Relaxed structures from a DFT study of these cases:
- N on O's site with added H near the interface of amorphous Al2O3 on amorphous In3GaZn2O8
- N on O's site near the interface of amorphous Al2O3 on amorphous In3GaZn2O8

They can include metastable forms and reference structures, such as a clean host or a free molecule. Learned potentials proposed many of the starting structures, and made any amorphous part.

A periodic cell (Al52Ga10HIn30NO157Zn20, charge +5, net moment 1 μB), relaxed in r2SCAN:
271
Lattice="11 0 0 0 11 0 0 0 26.1985" pbc="T T T"
O 7.502 9.364 0.245
O 0.281 10.063 0.223
In 8.316 3.241 0.391
In 2.598 3.824 0.548
Zn 6.718 0.068 0.702
Zn 3.46 0.42 0.698
O 5.609 7.112 0.694
In 9.379 9.076 0.979
O 9.262 4.883 1.071
Ga 5.801 5.223 1.061
In 0.013 6.047 1.091
In 3.502 7.437 1.076
O 6.055 3.086 1.243
O 1.322 7.713 1.217
O 3.916 5.211 1.421
Zn 0.047 2.734 1.569
O 3.221 9.756 1.686
O 3.29 2.16 1.856
Zn 1.304 9.699 1.945
O 9.303 2.011 2.027
O 0.959 4.323 2.269
O 9.582 7.335 2.312
O 0.873 0.943 2.437
O 5.87 0.028 2.453
Zn 8.52 5.581 2.708
O 8.875 10.261 2.705
O 6.598 5.667 2.823
In 5.275 2.047 2.862
O 3.884 7.349 3.147
Ga 10.246 0.416 3.162
Ga 2.32 1.629 3.365
Zn 4.124 5.296 3.39
In 4.268 9.552 3.469
Zn 8.766 2.714 3.747
O 0.217 9.62 3.655
Ga 10.093 8.075 3.922
O 3.659 0.569 4.138
O 9.398 4.497 4.143
In 7.276 10.576 4.057
O 7.052 1.795 4.201
O 4.746 3.645 4.211
In 0.608 4.63 4.314
Zn 2.416 7.228 4.444
O 5.975 9.015 4.484
O 0.445 6.942 4.557
In 6.588 6.981 4.554
O 10.013 1.368 4.725
O 1.738 2.71 4.749
O 2.642 5.347 4.787
O 8.577 7.883 4.976
O 3.053 8.855 5.27
Zn 1.268 9.67 5.296
In 6.266 3.146 5.614
O 7.06 5.138 5.748
Zn 3.712 0.528 6.103
In 3.197 3.872 6.072
O 5.207 6.857 6.168
O 7.837 10.48 6.153
Zn 1.108 1.697 6.265
In 9.056 4.769 6.325
O 0.126 4.78 6.364
O 4.543 2.28 6.524
Zn 0.076 6.851 6.523
In 9.117 1.059 6.566
O 10.946 8.972 6.644
O 1.886 10.936 6.604
O 8.073 2.881 6.729
In 4.398 8.517 6.912
In 8.754 8.649 7.053
Zn 5.963 5.589 7.368
O 9.319 6.633 7.464
O 4.632 10.492 7.472
O 2.081 2.868 7.636
O 10.881 1.095 7.671
N 1.686 6.757 7.92
O 4.327 4.634 8.043
O 2.113 5.688 7.993
Ga 0.569 10.249 7.983
In 6.574 10.826 8.141
O 7.022 8.716 8.287
O 8.38 0.78 8.534
In 4.019 2.546 8.653
O 5.979 1.799 8.829
In 7.753 2.902 8.937
In 0.328 2.988 8.9
O 9.532 4.029 8.877
O 3.87 8.193 8.934
O 6.921 4.949 8.953
O 9.954 9.509 8.985
Zn 8.725 5.817 9.173
O 1.618 9.938 9.507
H 2.256 4.52 9.57
In 3.832 10.159 9.722
Zn 2.288 7.716 9.943
O 3.312 1.143 10.019
In 4.989 5.195 10.102
O 1.659 4.045 10.158
In 9.352 0.235 10.295
O 5.945 10.412 10.261
O 10.865 1.611 10.433
Ga 10.273 8.289 10.395
In 6.845 8.452 10.401
O 8.686 7.262 10.476
Zn 1.49 0.609 10.63
O 4.683 3.246 10.671
O 0.638 7.125 10.665
Zn 5.997 1.506 10.848
O 7.957 1.823 10.917
O 3.271 6.274 10.999
O 6.069 6.612 11.137
O 9.851 9.654 11.634
Ga 3.493 2.455 11.926
In 1.503 5.301 11.914
O 3.597 9.477 11.87
Zn 8.059 6.344 12.175
O 2.125 1.248 12.339
In 9.127 2.861 12.25
In 4.504 7.467 12.293
O 10.785 4.053 12.385
O 7.834 4.527 12.53
O 6.236 8.762 12.535
O 5.046 1.381 12.638
O 2.953 3.975 12.808
Zn 5.255 10.419 12.779
O 10.022 1.284 13.328
Ga 9.896 9.018 13.37
O 8.613 7.655 13.465
Ga 0.851 1.4 13.634
In 2.38 9.404 13.611
O 0.563 8.321 13.708
O 0.969 5.635 14.017
O 3.392 7.508 13.953
Al 10.948 4.233 14.14
Ga 5.847 2.042 14.215
O 5.618 3.876 14.204
Al 7.424 4.248 14.241
O 7.694 2.393 14.264
Zn 3.769 4.471 14.416
In 7.074 8.605 14.563
O 6.178 10.543 14.581
O 1.25 10.879 14.552
O 0.878 2.863 14.721
O 9.368 4.522 14.881
O 9.316 9.924 14.869
Al 0.684 7.066 14.954
In 9.092 1.059 15.261
O 7.207 5.703 15.31
O 3.034 9.369 15.655
O 10.124 7.225 15.822
Al 3.6 7.633 15.842
O 5.166 1.599 15.9
O 3.994 5.775 15.886
Al 8.9 5.931 15.913
O 5.574 7.7 15.88
O 1.869 6.9 16.205
Al 6.014 0.068 16.267
O 2.937 3.537 16.252
Al 9.698 8.924 16.346
Al 1.784 10.482 16.259
Al 5.715 5.862 16.377
Al 1.162 2.634 16.514
O 7.996 8.485 16.601
O 7.697 0.411 16.745
O 10.317 2.058 16.681
Al 2.287 5.198 16.682
O 2 1.12 16.825
O 0.238 9.674 16.91
Al 4.459 2.886 16.953
O 0.555 4.321 16.995
O 5.676 4.178 17.189
Al 9.71 3.554 17.441
O 5.415 9.84 17.365
O 8.81 5.118 17.471
Al 6.467 8.276 17.476
O 7.967 2.851 17.825
O 3.807 7.738 17.838
O 6.559 6.415 17.935
Al 7.197 4.429 18.098
O 2.526 10.225 18.163
Al 7.819 1.195 18.34
Al 4.027 9.388 18.348
O 4.12 2.012 18.42
O 2.47 5.291 18.427
Al 0.766 9.577 18.647
Al 2.458 1.101 18.669
O 1.335 2.554 18.73
Al 2.655 6.948 18.93
Al 1.051 4.356 19.093
O 6.381 0.58 19.18
O 10.113 3.47 19.218
O 1.265 7.972 19.169
O 6.748 8.552 19.233
O 10.077 9.056 19.243
O 9.249 0.836 19.33
O 0.729 0.176 19.512
Al 10.805 1.815 19.509
O 10.967 5.714 19.501
Al 7.143 6.819 19.669
Al 4.97 1.532 19.929
O 7.426 4.727 19.853
Al 10.597 7.415 19.926
Al 9.349 5.026 20.009
O 8.848 6.799 20.04
O 4.453 9.355 20.14
Al 9.388 10.309 20.241
Al 6.302 9.984 20.301
O 3.264 0.86 20.369
O 3.376 6.761 20.521
O 5.8 2.837 20.919
O 1.821 4.255 20.852
O 5.87 6.394 20.857
O 7.895 10.187 21.086
O 0.385 1.86 21.236
Al 6.044 4.645 21.279
Al 4.75 7.757 21.269
Al 0.879 0.144 21.4
O 5.465 0.354 21.409
Al 3.708 10.478 21.475
Al 2.897 5.463 21.604
O 2.011 9.794 21.558
O 9.682 4.647 21.715
O 0.073 7.391 21.651
O 10.346 10.354 21.707
Al 1.361 3.029 22.031
O 6.084 8.764 21.975
Al 6.363 1.696 22.217
O 4.315 4.574 22.216
Al 1.645 8.099 22.382
Al 0.093 5.69 22.527
O 8.063 2.088 22.63
O 3.564 8.2 22.59
Al 7.514 9.465 22.646
O 7.083 4.732 22.806
O 1.854 6.253 22.776
Al 8.634 3.816 22.866
O 2.74 2.353 22.967
O 0.608 3.963 23.252
O 3.86 10.85 23.326
O 0.889 0.389 23.449
Al 10.426 9.955 23.405
Al 4.101 3.357 23.488
O 8.956 8.804 23.464
O 6.98 10.925 23.646
O 5.549 2.327 23.684
Al 2.529 0.832 23.867
O 0.71 8.768 23.877
O 10.101 5.837 24.005
Al 8.296 1.179 24.183
O 5.006 6.38 24.217
Al 4.087 7.821 24.201
Al 6.529 5.624 24.251
Al 5.308 10.71 24.328
Al 9.273 7.295 24.396
O 9.159 3.399 24.528
O 9.711 0.205 24.575
Al 10.865 3.995 24.817
O 7.579 6.97 24.841
O 5.314 9.017 24.839
Al 0.355 0.688 25.344
O 4.008 3.373 25.28
O 2.774 7.998 25.369
O 2.173 0.799 25.563
Al 5.661 2.573 25.599
O 6.557 4.463 25.611
Al 1.008 8.418 25.619
O 7.41 1.632 25.679
O 5.094 0.713 25.816
O 10.257 7.697 25.837
Al 6.509 8.08 25.761
O 0.106 2.403 25.856
O 1.034 4.901 25.854

A periodic cell (Al52Ga10HIn30NO157Zn20, charge +5, net moment 1 μB), relaxed in r2SCAN:
271
Lattice="11 0 0 0 11 0 0 0 26.1985" pbc="T T T"
O 0.272 10.046 0.231
In 8.267 3.349 0.309
O 7.497 9.358 0.297
In 2.523 3.78 0.533
Zn 6.759 0.116 0.682
Zn 3.474 0.381 0.678
O 5.591 7.088 0.679
O 9.103 5.083 0.952
Ga 5.743 5.197 1.003
In 9.374 9.061 1.047
In 10.96 6.023 1.072
In 3.476 7.407 1.063
O 5.97 3.134 1.211
O 1.296 7.685 1.228
O 3.857 5.202 1.361
Zn 10.953 2.578 1.55
O 3.209 9.752 1.712
O 3.254 2.118 1.847
O 9.116 2.177 1.869
Zn 1.295 9.638 1.932
O 0.827 4.217 2.204
O 5.896 0.077 2.432
O 9.605 7.328 2.41
O 0.81 0.836 2.481
Zn 8.434 5.603 2.66
O 8.91 10.306 2.736
In 5.273 2.059 2.841
O 6.508 5.655 2.847
O 3.881 7.341 3.134
Ga 2.309 1.537 3.331
Zn 4.188 5.282 3.307
Ga 10.369 0.165 3.421
In 4.267 9.522 3.475
Zn 8.748 2.663 3.657
O 0.245 9.473 3.768
O 9.339 4.496 4.09
Ga 10.126 7.898 4.078
In 7.28 10.618 4.054
O 3.67 0.551 4.163
O 4.741 3.623 4.2
O 7.039 1.812 4.254
In 0.525 4.547 4.254
Zn 2.41 7.129 4.433
O 6.032 9.008 4.364
O 2.561 5.226 4.488
In 6.572 7.001 4.564
O 9.982 1.37 4.728
O 1.669 2.612 4.693
O 0.447 6.799 4.779
O 8.598 7.727 5.105
O 3.058 8.758 5.263
Zn 1.304 9.542 5.42
In 6.27 3.196 5.634
O 7.006 5.178 5.786
In 3.086 3.791 5.852
Zn 3.725 0.597 6.123
O 7.913 10.423 6.132
In 9.031 4.857 6.208
Zn 1.063 1.676 6.271
O 5.306 6.984 6.266
O 0.078 4.465 6.396
In 9.066 1.09 6.581
O 4.525 2.439 6.584
O 1.897 10.938 6.605
O 8.097 2.963 6.782
Zn 0.375 6.49 6.832
O 0.06 8.868 6.788
In 4.258 8.528 6.975
In 8.886 8.564 7.13
N 3.147 5.481 7.39
O 4.652 10.51 7.401
Zn 6.106 5.832 7.485
O 2.092 2.831 7.628
O 9.468 6.504 7.557
O 10.847 1.107 7.676
O 2.136 6.194 7.922
Ga 0.579 10.273 8.016
In 6.565 10.756 8.128
O 4.07 5.05 8.3
O 7.139 8.675 8.346
O 8.331 0.777 8.529
In 3.942 2.57 8.693
O 5.915 1.789 8.796
In 0.29 3.052 8.839
In 7.681 2.882 8.953
O 6.828 4.968 8.997
O 3.907 8.261 9.002
O 9.963 9.529 9.013
O 9.45 3.942 9.339
Zn 8.78 5.765 9.273
H 2.019 4.785 9.376
O 1.597 10.07 9.544
Zn 2.388 7.365 9.711
In 3.761 10.16 9.858
O 1.632 4.184 10.027
O 3.302 1.19 10.127
O 5.918 10.403 10.218
In 9.332 0.226 10.29
O 10.799 1.69 10.434
In 5.093 5.188 10.404
Ga 10.369 8.297 10.405
O 8.764 7.27 10.506
In 6.928 8.487 10.459
O 4.688 3.239 10.627
O 0.725 7.112 10.58
Zn 1.417 0.676 10.668
Zn 5.988 1.424 10.83
O 7.922 1.761 10.935
O 3.371 6.293 11.107
O 6.166 6.666 11.284
O 9.918 9.668 11.638
Ga 3.489 2.388 11.916
In 9.299 2.937 11.941
In 1.565 5.324 11.903
O 3.638 9.571 11.968
Zn 8.133 6.34 12.21
In 4.545 7.583 12.35
O 2.086 1.221 12.384
O 10.866 4.141 12.358
O 7.907 4.495 12.454
O 6.291 8.869 12.535
O 5.048 1.417 12.645
O 2.978 3.942 12.755
Zn 5.253 10.477 12.883
O 9.985 1.4 13.286
Ga 9.911 9.04 13.376
O 8.63 7.68 13.473
In 2.348 9.444 13.634
Ga 0.799 1.405 13.659
O 0.567 8.31 13.694
O 3.385 7.557 13.97
O 5.625 3.96 14.099
Al 10.968 4.255 14.119
O 1.04 5.631 14.055
Ga 5.826 2.131 14.222
Al 7.481 4.252 14.181
O 7.645 2.435 14.367
Zn 3.758 4.494 14.382
In 7.104 8.641 14.577
O 6.178 10.55 14.618
O 1.169 10.88 14.581
O 0.882 2.885 14.715
O 9.386 4.576 14.823
O 9.308 9.955 14.861
Al 0.695 7.074 14.96
In 9.056 1.109 15.227
O 7.218 5.719 15.262
O 3.022 9.411 15.666
O 10.128 7.251 15.816
Al 3.598 7.667 15.847
O 5.135 1.63 15.885
O 3.99 5.799 15.859
Al 8.904 5.95 15.883
O 5.577 7.722 15.864
O 2.931 3.563 16.235
O 1.869 6.938 16.224
Al 6.004 0.109 16.281
Al 5.723 5.876 16.328
Al 9.696 8.951 16.346
Al 1.761 10.507 16.276
Al 1.15 2.658 16.505
O 7.997 8.508 16.607
O 7.691 0.432 16.747
O 10.304 2.083 16.659
Al 2.291 5.224 16.665
O 1.992 1.148 16.824
Al 4.442 2.913 16.947
O 0.226 9.696 16.925
O 0.555 4.338 17.006
O 5.675 4.194 17.145
Al 9.693 3.561 17.443
O 8.802 5.124 17.434
O 5.405 9.864 17.364
Al 6.455 8.292 17.467
O 7.955 2.868 17.836
O 3.809 7.763 17.832
O 6.555 6.425 17.909
Al 7.187 4.452 18.072
O 2.513 10.249 18.169
Al 7.813 1.21 18.338
Al 4.017 9.413 18.345
O 4.114 2.04 18.415
O 2.474 5.308 18.413
Al 2.451 1.125 18.668
O 1.322 2.567 18.736
Al 0.756 9.595 18.659
Al 2.651 6.966 18.915
Al 1.046 4.376 19.068
O 6.371 0.593 19.172
O 10.099 3.484 19.215
O 1.259 7.987 19.165
O 6.731 8.559 19.226
O 10.068 9.07 19.245
O 9.238 0.852 19.335
O 0.713 0.192 19.524
Al 10.793 1.831 19.514
O 10.958 5.728 19.491
Al 7.132 6.825 19.653
O 7.412 4.751 19.831
Al 4.965 1.548 19.918
Al 10.587 7.428 19.915
Al 9.34 5.04 20.002
O 8.838 6.811 20.027
O 4.442 9.372 20.137
Al 9.376 10.323 20.24
Al 6.29 9.997 20.291
O 3.264 0.878 20.359
O 3.365 6.78 20.511
O 1.816 4.27 20.832
O 5.857 6.408 20.846
O 5.797 2.855 20.901
O 7.882 10.188 21.08
O 0.362 1.875 21.243
Al 6.032 4.659 21.259
Al 4.736 7.77 21.264
Al 0.857 0.159 21.41
O 5.462 0.371 21.404
Al 3.698 10.494 21.465
Al 2.884 5.479 21.588
O 0.06 7.412 21.64
O 1.998 9.814 21.555
O 9.673 4.66 21.707
O 10.325 10.366 21.712
Al 1.354 3.047 22.01
O 6.066 8.771 21.977
Al 6.346 1.721 22.204
O 4.298 4.579 22.199
Al 1.633 8.115 22.372
Al 0.08 5.716 22.517
O 8.045 2.097 22.639
O 3.548 8.217 22.587
Al 7.502 9.463 22.638
O 7.075 4.745 22.785
O 1.843 6.273 22.76
O 2.72 2.349 22.948
Al 8.627 3.827 22.857
O 0.616 3.992 23.23
O 3.858 10.852 23.314
O 0.878 0.39 23.444
Al 10.402 9.95 23.404
Al 4.069 3.366 23.473
O 8.939 8.806 23.465
O 5.518 2.338 23.664
O 6.975 10.91 23.654
Al 2.525 0.828 23.855
O 0.689 8.769 23.877
O 10.091 5.866 23.991
Al 8.275 1.167 24.179
Al 6.497 5.647 24.213
O 4.963 6.377 24.194
Al 4.064 7.829 24.199
Al 5.3 10.7 24.321
Al 9.246 7.303 24.409
O 9.184 3.419 24.513
O 9.702 0.209 24.579
Al 10.886 3.997 24.796
O 7.543 6.986 24.823
O 5.297 9.014 24.854
Al 0.361 0.668 25.324
O 3.955 3.353 25.265
O 2.751 8.006 25.373
O 2.179 0.737 25.551
O 7.377 1.671 25.645
Al 5.622 2.569 25.569
O 6.511 4.462 25.552
Al 0.979 8.41 25.616
O 5.09 0.708 25.805
O 0.186 2.4 25.824
O 1.018 4.932 25.831
Al 6.5 8.089 25.78
O 10.222 7.707 25.859

A periodic cell (Al52Ga10HIn30NO157Zn20, charge +5, net moment 1 μB), relaxed in r2SCAN:
271
Lattice="11 0 0 0 11 0 0 0 26.1985" pbc="T T T"
O 7.492 9.365 0.237
O 0.275 10.064 0.22
In 8.312 3.247 0.386
In 2.593 3.827 0.545
Zn 6.712 0.071 0.696
Zn 3.457 0.421 0.694
O 5.603 7.104 0.693
In 9.368 9.081 0.972
O 9.249 4.882 1.089
Ga 5.791 5.216 1.067
In 10.999 6.051 1.101
In 3.493 7.429 1.069
O 6.046 3.096 1.243
O 1.312 7.715 1.22
O 3.906 5.208 1.428
Zn 0.044 2.746 1.569
O 3.212 9.757 1.681
O 3.279 2.165 1.848
Zn 1.295 9.705 1.944
O 9.303 2.02 2.035
O 0.948 4.333 2.281
O 9.552 7.341 2.304
O 5.859 0.05 2.438
O 0.869 0.938 2.435
Zn 8.494 5.586 2.718
O 8.866 10.277 2.685
O 6.571 5.663 2.842
In 5.26 2.058 2.86
O 3.861 7.341 3.14
Ga 10.232 0.432 3.15
Ga 2.315 1.63 3.359
Zn 4.129 5.32 3.405
In 4.267 9.561 3.457
O 0.195 9.617 3.65
Zn 8.757 2.724 3.751
Ga 10.075 8.07 3.912
In 7.271 10.589 4.038
O 3.668 0.59 4.135
O 7.039 1.808 4.195
O 4.714 3.652 4.216
O 9.376 4.507 4.162
In 0.59 4.631 4.324
Zn 2.369 7.251 4.387
O 6.002 9.001 4.387
O 0.422 6.92 4.522
In 6.587 6.992 4.585
O 10.005 1.369 4.726
O 1.727 2.716 4.737
O 2.633 5.38 4.841
O 8.586 7.874 4.994
O 3.04 8.883 5.215
Zn 1.246 9.675 5.283
In 6.249 3.153 5.611
O 7.022 5.144 5.772
Zn 3.709 0.53 6.104
In 3.184 3.847 6.06
O 7.825 10.468 6.139
Zn 1.08 1.699 6.247
O 5.229 6.936 6.221
In 9.027 4.76 6.347
O 0.11 4.744 6.383
O 4.539 2.284 6.533
Zn 0.037 6.804 6.506
In 9.094 1.054 6.561
O 1.872 10.942 6.586
O 8.049 2.873 6.722
O 10.984 8.93 6.665
In 4.231 8.501 6.956
In 8.763 8.652 7.065
N 2.051 6.821 7.193
Zn 5.906 5.603 7.387
O 9.303 6.628 7.465
O 4.598 10.478 7.481
O 2.069 2.862 7.622
O 10.863 1.101 7.661
Ga 0.576 10.264 7.979
O 4.256 4.66 8.075
O 2.182 6.152 8.122
In 6.546 10.81 8.14
O 7.074 8.741 8.338
O 8.356 0.774 8.525
In 4.007 2.578 8.668
O 5.956 1.79 8.82
In 7.728 2.895 8.93
In 0.311 3.029 8.862
O 9.497 4.037 8.85
O 6.894 4.946 8.951
O 3.873 8.233 9.019
O 9.973 9.522 8.976
Zn 8.696 5.825 9.176
H 2.216 4.589 9.477
O 1.622 10.01 9.506
In 3.821 10.204 9.765
O 3.296 1.201 10.07
O 1.655 4.102 10.091
In 5.004 5.19 10.138
Zn 2.363 7.716 10.065
In 9.353 0.24 10.273
O 5.934 10.432 10.282
O 10.832 1.666 10.42
Ga 10.296 8.294 10.382
In 6.857 8.467 10.425
O 8.711 7.264 10.48
Zn 1.446 0.65 10.632
O 0.675 7.144 10.635
O 4.722 3.242 10.694
Zn 6.006 1.51 10.852
O 7.957 1.824 10.909
O 3.309 6.25 11.072
O 6.096 6.616 11.158
O 9.864 9.661 11.622
Ga 3.496 2.404 11.907
In 1.528 5.267 11.909
O 3.599 9.46 11.883
In 9.153 2.858 12.221
Zn 8.081 6.338 12.174
In 4.545 7.462 12.34
O 2.112 1.201 12.356
O 10.801 4.057 12.38
O 7.854 4.518 12.52
O 6.256 8.773 12.546
O 5.044 1.367 12.648
O 2.941 3.914 12.802
Zn 5.264 10.419 12.79
O 10.019 1.286 13.328
Ga 9.904 9.02 13.36
O 8.624 7.656 13.461
In 2.38 9.413 13.617
Ga 0.846 1.386 13.65
O 0.569 8.314 13.697
O 0.994 5.623 14.02
O 3.392 7.516 13.966
Al 10.957 4.229 14.138
Ga 5.844 2.048 14.217
O 5.619 3.881 14.19
Al 7.432 4.242 14.23
O 7.69 2.391 14.271
Zn 3.76 4.447 14.406
In 7.097 8.612 14.573
O 6.183 10.539 14.59
O 1.228 10.864 14.572
O 0.876 2.856 14.726
O 9.376 4.522 14.872
Al 0.693 7.061 14.946
O 9.314 9.918 14.864
In 9.086 1.059 15.26
O 7.212 5.698 15.301
O 3.038 9.373 15.662
O 10.13 7.22 15.813
Al 3.602 7.633 15.846
O 5.163 1.599 15.9
O 3.994 5.77 15.874
Al 8.906 5.925 15.905
O 5.58 7.697 15.877
O 2.936 3.534 16.25
O 1.869 6.901 16.207
Al 6.012 0.069 16.271
Al 9.705 8.917 16.342
Al 1.782 10.477 16.271
Al 5.716 5.857 16.365
Al 1.16 2.631 16.519
O 8.004 8.48 16.608
O 7.696 0.408 16.748
O 10.314 2.054 16.683
Al 2.29 5.197 16.677
O 1.999 1.118 16.829
O 0.236 9.668 16.918
Al 4.457 2.885 16.954
O 0.555 4.318 16.998
O 5.675 4.176 17.182
Al 9.706 3.55 17.442
O 5.416 9.837 17.366
O 8.81 5.114 17.464
Al 6.468 8.271 17.475
O 7.964 2.849 17.827
O 3.808 7.735 17.837
O 6.559 6.41 17.931
Al 7.196 4.431 18.094
O 2.523 10.222 18.168
Al 7.817 1.193 18.341
Al 4.026 9.386 18.347
O 4.119 2.012 18.422
O 2.471 5.288 18.423
Al 2.456 1.1 18.672
O 1.332 2.553 18.731
Al 0.763 9.574 18.655
Al 2.654 6.945 18.927
Al 1.049 4.356 19.088
O 6.378 0.578 19.181
O 10.11 3.468 19.218
O 1.263 7.968 19.171
O 6.745 8.548 19.233
O 9.246 0.835 19.334
O 10.076 9.055 19.251
O 0.726 0.176 19.515
Al 10.802 1.814 19.51
O 10.964 5.712 19.501
Al 7.141 6.815 19.668
Al 4.968 1.531 19.93
O 7.423 4.726 19.851
Al 10.594 7.412 19.927
Al 9.347 5.023 20.01
O 8.846 6.796 20.04
O 4.45 9.354 20.14
Al 9.384 10.309 20.245
Al 6.298 9.982 20.3
O 3.262 0.86 20.37
O 3.374 6.76 20.519
O 5.799 2.836 20.917
O 1.817 4.256 20.851
O 5.867 6.393 20.855
O 7.89 10.185 21.088
O 0.381 1.861 21.238
Al 6.041 4.644 21.276
Al 4.747 7.755 21.267
Al 0.874 0.145 21.403
O 5.462 0.353 21.41
Al 3.704 10.476 21.475
Al 2.893 5.463 21.601
O 2.005 9.794 21.558
O 9.68 4.645 21.717
O 0.069 7.389 21.652
O 10.341 10.356 21.71
Al 1.357 3.031 22.031
O 6.079 8.761 21.976
Al 6.359 1.697 22.216
O 4.312 4.573 22.212
Al 1.641 8.099 22.381
Al 0.091 5.69 22.526
O 8.059 2.086 22.635
O 3.559 8.201 22.588
Al 7.509 9.462 22.647
O 7.079 4.731 22.804
O 1.853 6.253 22.775
Al 8.63 3.815 22.867
O 2.736 2.353 22.964
O 0.608 3.965 23.254
O 3.853 10.849 23.326
Al 10.422 9.955 23.407
O 0.884 0.39 23.45
Al 4.096 3.358 23.485
O 8.952 8.803 23.465
O 6.974 10.92 23.649
O 5.545 2.33 23.682
Al 2.525 0.833 23.867
O 0.706 8.768 23.877
O 10.102 5.84 24.006
Al 8.286 1.17 24.184
Al 6.523 5.622 24.249
O 5 6.379 24.214
Al 4.079 7.818 24.199
Al 5.3 10.707 24.328
Al 9.268 7.294 24.396
O 9.155 3.411 24.53
O 9.706 0.205 24.577
Al 10.861 4.001 24.817
O 7.573 6.969 24.838
O 5.302 9.014 24.841
Al 0.35 0.691 25.344
O 4.002 3.378 25.276
O 2.764 7.99 25.367
O 2.167 0.805 25.562
Al 5.656 2.579 25.595
O 6.551 4.461 25.608
Al 1 8.416 25.62
O 7.406 1.635 25.679
O 5.088 0.717 25.81
O 10.25 7.697 25.837
Al 6.5 8.076 25.761
O 0.097 2.405 25.857
O 1.023 4.903 25.864
